CaCd<sub>2</sub>O<sub>3</sub> [Immm], temperature: 900, carriers: holes, doping: 19 by AMSET, without screening, in r2SCAN with spin-orbit coupling -> μ<sub>h</sub> (AMSET, 900 K) 1 cm²/(V s), p-type Seebeck coefficient S (10¹⁹ cm⁻³, 900 K, AMSET) 643 uV/K, p-type PF_max (AMSET, 900 K) 11.8 μW/(cm K²)
ZrGe2O6 [P-31m] by AMSET without the carriers' screening of phonons (r2SCAN's bands fitted to HSE06's, with spin-orbit coupling) -> μ<sub>h</sub> (AMSET, 900 K) 1 cm²/(V s), p-type PF_max (AMSET, 900 K) 4.2 μW/(cm K²), p-type Seebeck coefficient S (10¹⁹ cm⁻³, 900 K, AMSET) 624 uV/K, peak p-type ZT at 900 K with an assumed lattice thermal conductivity 0.35, μ<sub>h</sub> (AMSET, 900 K, second-best axis) 0.0 cm²/(V s), polar optical phonon scattering rate of holes in the pure crystal at 900 K 850.4 per ps
FeSi<sub>4</sub>P<sub>4</sub> [P1], temperature: 900, carriers: holes, doping: 19 by AMSET, without screening, in r2SCAN with spin-orbit coupling -> μ<sub>h</sub> (AMSET, 900 K) 6 cm²/(V s), p-type Seebeck coefficient S (10¹⁹ cm⁻³, 900 K, AMSET) 638 uV/K, p-type PF_max (AMSET, 900 K) 33.8 μW/(cm K²)
chalcopyrite CdGeP2 [I-42d] by AMSET without the carriers' screening of phonons (r2SCAN's bands fitted to HSE06's, with spin-orbit coupling) -> μ<sub>h</sub> (AMSET, 900 K) 41 cm²/(V s), p-type PF_max (AMSET, 900 K) 40.0 μW/(cm K²), p-type Seebeck coefficient S (10¹⁹ cm⁻³, 900 K, AMSET) 448 uV/K, peak p-type ZT at 900 K with an assumed lattice thermal conductivity 1.46, μ<sub>h</sub> (AMSET, 900 K, second-best axis) 38 cm²/(V s), polar optical phonon scattering rate of holes in the pure crystal at 900 K 69.5 per ps
Li2SrSiO4 [P3121] by AMSET without the carriers' screening of phonons (r2SCAN's bands fitted to HSE06's, with spin-orbit coupling) -> μ<sub>h</sub> (AMSET, 900 K) 0.0 cm²/(V s), p-type PF_max (AMSET, 900 K) 0.7 μW/(cm K²), p-type Seebeck coefficient S (10¹⁹ cm⁻³, 900 K, AMSET) 659 uV/K, peak p-type ZT at 900 K with an assumed lattice thermal conductivity 0.07, μ<sub>h</sub> (AMSET, 900 K, second-best axis) 0.0 cm²/(V s), polar optical phonon scattering rate of holes in the pure crystal at 900 K 1071.7 per ps
MgZnTe<sub>2</sub> [P-4m2] by AMSET without the carriers' screening of phonons (r2SCAN's bands fitted to HSE06's, with spin-orbit coupling) -> μ<sub>h</sub> (AMSET, 900 K) 10 cm²/(V s), p-type PF_max (AMSET, 900 K) 13.8 μW/(cm K²), p-type Seebeck coefficient S (10¹⁹ cm⁻³, 900 K, AMSET) 462 uV/K, peak p-type ZT at 900 K with an assumed lattice thermal conductivity 0.76, μ<sub>h</sub> (AMSET, 900 K, second-best axis) 11 cm²/(V s), polar optical phonon scattering rate of holes in the pure crystal at 900 K 204.6 per ps
PbLa2S4 [I-42d] by AMSET without the carriers' screening of phonons (r2SCAN's bands fitted to HSE06's, with spin-orbit coupling) -> μ<sub>h</sub> (AMSET, 900 K) 2 cm²/(V s), p-type PF_max (AMSET, 900 K) 7.5 μW/(cm K²), p-type Seebeck coefficient S (10¹⁹ cm⁻³, 900 K, AMSET) 572 uV/K, peak p-type ZT at 900 K with an assumed lattice thermal conductivity 0.58, μ<sub>h</sub> (AMSET, 900 K, second-best axis) 2 cm²/(V s), polar optical phonon scattering rate of holes in the pure crystal at 900 K 659.2 per ps
BaCu2SnS4 [P3121], temperature: 900, bands: hse06, carriers: holes, doping: 19 by AMSET without the carriers' screening of phonons (r2SCAN's bands fitted to HSE06's, with spin-orbit coupling) -> μ<sub>h</sub> (AMSET, 900 K) 4 cm²/(V s), μ<sub>h</sub> (AMSET, 900 K, second-best axis) 5 cm²/(V s), polar optical phonon (POP) fraction of intrinsic hole scattering at 900 K 99 %, polar optical phonon scattering rate of holes in the pure crystal at 900 K 244.1 per ps, hole mobility at p = 10¹⁹ cm⁻³ and 900 K (AMSET) 4 cm²/(V s), AMSET electrical conductivity at 900 K for a hole concentration of 10¹⁹ cm⁻³ 6 S/cm
Sr<sub>3</sub>As<sub>4</sub> [Fdd2], temperature: 900, carriers: holes, doping: 19 by AMSET, without screening, in r2SCAN with spin-orbit coupling -> μ<sub>h</sub> (AMSET, 900 K) 2 cm²/(V s), p-type Seebeck coefficient S (10¹⁹ cm⁻³, 900 K, AMSET) 547 uV/K, p-type PF_max (AMSET, 900 K) 5.4 μW/(cm K²)
MgZn2P2 [P-3m1] by AMSET without the carriers' screening of phonons (r2SCAN's bands fitted to HSE06's, with spin-orbit coupling) -> μ<sub>h</sub> (AMSET, 900 K) 11 cm²/(V s), p-type PF_max (AMSET, 900 K) 25.6 μW/(cm K²), p-type Seebeck coefficient S (10¹⁹ cm⁻³, 900 K, AMSET) 491 uV/K, peak p-type ZT at 900 K with an assumed lattice thermal conductivity 1.09, μ<sub>h</sub> (AMSET, 900 K, second-best axis) 11 cm²/(V s), polar optical phonon scattering rate of holes in the pure crystal at 900 K 216.6 per ps
tetragonal Ag2 Mg1 Si1 Te4 [I-42m] by AMSET without the carriers' screening of phonons (r2SCAN's bands fitted to HSE06's, with spin-orbit coupling) -> μ<sub>h</sub> (AMSET, 900 K) 19 cm²/(V s), p-type PF_max (AMSET, 900 K) 16.4 μW/(cm K²), p-type Seebeck coefficient S (10¹⁹ cm⁻³, 900 K, AMSET) 434 uV/K, peak p-type ZT at 900 K with an assumed lattice thermal conductivity 0.87, μ<sub>h</sub> (AMSET, 900 K, second-best axis) 20 cm²/(V s), polar optical phonon scattering rate of holes in the pure crystal at 900 K 110.8 per ps
LaAgOS [P4/nmm], temperature: 900, bands: hse06, carriers: holes, doping: 19 by AMSET without the carriers' screening of phonons (r2SCAN's bands fitted to HSE06's, without spin-orbit coupling) -> μ<sub>h</sub> (AMSET, 900 K) 2 cm²/(V s), μ<sub>h</sub> (AMSET, 900 K, second-best axis) 3 cm²/(V s), polar optical phonon (POP) fraction of intrinsic hole scattering at 900 K 99 %, polar optical phonon scattering rate of holes in the pure crystal at 900 K 703.1 per ps, hole mobility at p = 10¹⁹ cm⁻³ and 900 K (AMSET) 2 cm²/(V s), AMSET electrical conductivity at 900 K for a hole concentration of 10¹⁹ cm⁻³ 3 S/cm
La<sub>3</sub>BiS<sub>6</sub> [P2<sub>1</sub>/m], temperature: 900, bands: hse06, carriers: holes, doping: 19 by AMSET without the carriers' screening of phonons (r2SCAN's bands fitted to HSE06's, with spin-orbit coupling) -> μ<sub>h</sub> (AMSET, 900 K) 1 cm²/(V s), μ<sub>h</sub> (AMSET, 900 K, second-best axis) 2 cm²/(V s), polar optical phonon (POP) fraction of intrinsic hole scattering at 900 K 97 %, polar optical phonon scattering rate of holes in the pure crystal at 900 K 723.8 per ps, hole mobility at p = 10¹⁹ cm⁻³ and 900 K (AMSET) 1 cm²/(V s), AMSET electrical conductivity at 900 K for a hole concentration of 10¹⁹ cm⁻³ 2 S/cm
SnGe<sub>2</sub>O<sub>6</sub> [P4<sub>2</sub>/mnm], temperature: 900, bands: hse06, carriers: holes, doping: 19 by AMSET without the carriers' screening of phonons (r2SCAN's bands fitted to HSE06's, with spin-orbit coupling) -> μ<sub>h</sub> (AMSET, 900 K) 1 cm²/(V s), μ<sub>h</sub> (AMSET, 900 K, second-best axis) 2 cm²/(V s), polar optical phonon (POP) fraction of intrinsic hole scattering at 900 K 100 %, polar optical phonon scattering rate of holes in the pure crystal at 900 K 696.1 per ps, hole mobility at p = 10¹⁹ cm⁻³ and 900 K (AMSET) 1 cm²/(V s), AMSET electrical conductivity at 900 K for a hole concentration of 10¹⁹ cm⁻³ 2 S/cm
Ga2TeSe2 [I41md] by AMSET without the carriers' screening of phonons (r2SCAN's bands fitted to HSE06's, with spin-orbit coupling) -> μ<sub>h</sub> (AMSET, 900 K) 4 cm²/(V s), p-type PF_max (AMSET, 900 K) 3.4 μW/(cm K²), p-type Seebeck coefficient S (10¹⁹ cm⁻³, 900 K, AMSET) 436 uV/K, peak p-type ZT at 900 K with an assumed lattice thermal conductivity 0.27, μ<sub>h</sub> (AMSET, 900 K, second-best axis) 4 cm²/(V s), polar optical phonon scattering rate of holes in the pure crystal at 900 K 256.4 per ps
LaGeSe<sub>3</sub> [P2<sub>1</sub>/c] by AMSET without the carriers' screening of phonons (r2SCAN's bands fitted to HSE06's, with spin-orbit coupling) -> μ<sub>h</sub> (AMSET, 900 K) 2 cm²/(V s), p-type PF_max (AMSET, 900 K) 2.9 μW/(cm K²), p-type Seebeck coefficient S (10¹⁹ cm⁻³, 900 K, AMSET) 464 uV/K, peak p-type ZT at 900 K with an assumed lattice thermal conductivity 0.23, μ<sub>h</sub> (AMSET, 900 K, second-best axis) 2 cm²/(V s), polar optical phonon scattering rate of holes in the pure crystal at 900 K 510.8 per ps
PbZrO<sub>3</sub> [R-3] by AMSET without the carriers' screening of phonons (r2SCAN's bands fitted to HSE06's, with spin-orbit coupling) -> μ<sub>h</sub> (AMSET, 900 K) 3 cm²/(V s), p-type PF_max (AMSET, 900 K) 2.7 μW/(cm K²), p-type Seebeck coefficient S (10¹⁹ cm⁻³, 900 K, AMSET) 408 uV/K, peak p-type ZT at 900 K with an assumed lattice thermal conductivity 0.21, μ<sub>h</sub> (AMSET, 900 K, second-best axis) 4 cm²/(V s), polar optical phonon scattering rate of holes in the pure crystal at 900 K 542.2 per ps
pyrite-type MgSe<sub>2</sub>, temperature: 900, bands: hse06, carriers: holes, doping: 19 by AMSET without the carriers' screening of phonons (r2SCAN's bands fitted to HSE06's, with spin-orbit coupling) -> μ<sub>h</sub> (AMSET, 900 K) 6 cm²/(V s), μ<sub>h</sub> (AMSET, 900 K, second-best axis) 6 cm²/(V s), polar optical phonon (POP) fraction of intrinsic hole scattering at 900 K 97 %, polar optical phonon scattering rate of holes in the pure crystal at 900 K 301.2 per ps, hole mobility at p = 10¹⁹ cm⁻³ and 900 K (AMSET) 5 cm²/(V s), AMSET electrical conductivity at 900 K for a hole concentration of 10¹⁹ cm⁻³ 9 S/cm
Mg<sub>3</sub>CdS<sub>4</sub> [P-43m] by AMSET without the carriers' screening of phonons (r2SCAN's bands fitted to HSE06's, with spin-orbit coupling) -> μ<sub>h</sub> (AMSET, 900 K) 2 cm²/(V s), p-type PF_max (AMSET, 900 K) 9.4 μW/(cm K²), p-type Seebeck coefficient S (10¹⁹ cm⁻³, 900 K, AMSET) 611 uV/K, peak p-type ZT at 900 K with an assumed lattice thermal conductivity 0.66, μ<sub>h</sub> (AMSET, 900 K, second-best axis) 2 cm²/(V s), polar optical phonon scattering rate of holes in the pure crystal at 900 K 596.5 per ps
TlTeI<sub>3</sub> [P1] by AMSET without the carriers' screening of phonons (r2SCAN's bands fitted to HSE06's, with spin-orbit coupling) -> μ<sub>h</sub> (AMSET, 900 K) 1 cm²/(V s), p-type PF_max (AMSET, 900 K) 1.2 μW/(cm K²), p-type Seebeck coefficient S (10¹⁹ cm⁻³, 900 K, AMSET) 494 uV/K, peak p-type ZT at 900 K with an assumed lattice thermal conductivity 0.10, μ<sub>h</sub> (AMSET, 900 K, second-best axis) 1 cm²/(V s), polar optical phonon scattering rate of holes in the pure crystal at 900 K 1068.2 per ps
LaAgOTe [P4/nmm], temperature: 900, bands: hse06, carriers: holes, doping: 19 by AMSET without the carriers' screening of phonons (r2SCAN's bands fitted to HSE06's, without spin-orbit coupling) -> μ<sub>h</sub> (AMSET, 900 K) 6 cm²/(V s), μ<sub>h</sub> (AMSET, 900 K, second-best axis) 8 cm²/(V s), polar optical phonon (POP) fraction of intrinsic hole scattering at 900 K 97 %, polar optical phonon scattering rate of holes in the pure crystal at 900 K 448.5 per ps, hole mobility at p = 10¹⁹ cm⁻³ and 900 K (AMSET) 6 cm²/(V s), AMSET electrical conductivity at 900 K for a hole concentration of 10¹⁹ cm⁻³ 9 S/cm
ZnAlPSe [R3m] by AMSET without the carriers' screening of phonons (r2SCAN's bands fitted to HSE06's, with spin-orbit coupling) -> μ<sub>h</sub> (AMSET, 900 K) 14 cm²/(V s), p-type PF_max (AMSET, 900 K) 29.4 μW/(cm K²), p-type Seebeck coefficient S (10¹⁹ cm⁻³, 900 K, AMSET) 497 uV/K, peak p-type ZT at 900 K with an assumed lattice thermal conductivity 1.12, μ<sub>h</sub> (AMSET, 900 K, second-best axis) 15 cm²/(V s), polar optical phonon scattering rate of holes in the pure crystal at 900 K 151.2 per ps
Mg<sub>2</sub>ZnAs<sub>2</sub> [P3m1], temperature: 900, bands: hse06, carriers: holes, doping: 19 by AMSET without the carriers' screening of phonons (r2SCAN's bands fitted to HSE06's, with spin-orbit coupling) -> μ<sub>h</sub> (AMSET, 900 K) 10 cm²/(V s), μ<sub>h</sub> (AMSET, 900 K, second-best axis) 7 cm²/(V s), polar optical phonon (POP) fraction of intrinsic hole scattering at 900 K 93 %, polar optical phonon scattering rate of holes in the pure crystal at 900 K 251.7 per ps, hole mobility at p = 10¹⁹ cm⁻³ and 900 K (AMSET) 9 cm²/(V s), AMSET electrical conductivity at 900 K for a hole concentration of 10¹⁹ cm⁻³ 15 S/cm
Na2PtC2 [P-3m1] by AMSET without the carriers' screening of phonons (r2SCAN's bands fitted to HSE06's, with spin-orbit coupling) -> μ<sub>h</sub> (AMSET, 900 K) 11 cm²/(V s), p-type PF_max (AMSET, 900 K) 42.2 μW/(cm K²), p-type Seebeck coefficient S (10¹⁹ cm⁻³, 900 K, AMSET) 269 uV/K, peak p-type ZT at 900 K with an assumed lattice thermal conductivity 1.68, μ<sub>h</sub> (AMSET, 900 K, second-best axis) 0.0 cm²/(V s), polar optical phonon scattering rate of holes in the pure crystal at 900 K 258.2 per ps